Computed values

| Crystal | Space group | Case | Theory | Mean atomic volume [Å3/atom] |
|---|---|---|---|---|
| MnFeNi6 | P4/mmm | ε_biax = -2.4% in the (110) plane | MEAM (force field) | 11.0 |